Calculated properties

CaTiIr2Si (space group I-4m2) | r²SCAN | reflectance (450 nm) 49 % | reflectance (550 nm) 44 % | reflectance (633 nm) 37 % | reflectance (650 nm) 37 %